First-principles data

Crystal & Case & Method & Remark & ΔE$_{seg}$ relative to the lowest-energy bulk site in CoSi$_2$ (negative values favor segregation) [eV] \\
\hline
asymmetric Σ17 61.9° (1 -5 5)/(-7 -1 1) GB in fluorite-type CoSi$_2$ with interstitial O & site ranked 11 of 77 by stability with a machine-learned interatomic potential (1 = most stable), 0.99 solute atoms/nm² & DFT (PBEsol) & not checked against measurements; may depend on the cell's size & -0.48 \\